First-principles data

compound; case; method; local spin population from Voronoi analysis [electrons]
m-zirconium(IV) oxide; Ti-vacancy pair (TiZr–VO), charge 0, spin 1, on the O site with 3 Zr at a mean 2.09 Å, about C1 symmetry, nucleus: Zr with 6 O at 2.03 to 2.26 Å, 3.39 Å from the atom with the most spin; PBEsol on HSE06 geometries; 0.186
4H-carborundum; F substitutional on C complexed with a vanadium substitutional on Si, 4H polytype, charge -1, spin 3/2, on the hexagonal site of Si and the quasi-cubic site of C, about Cs symmetry, nucleus: Si with 4 C at 1.84 to 1.91 Å, 3.08 Å from the atom with the most spin, mean of 2 alike; PBEsol on HSE06 geometries; 0.035